MeOH adsorbed on β-Si3N4(0001) with 6.0 OH and 6.0 NH per nm², coverage 0.67 per nm², intact by RPBE-D3//r²SCAN+rVV10 (remark: not checked against measurements; the surface is metastable, as it has a lower form) → adsorbate binding energy Eb (more negative = stronger binding) -0.58 eV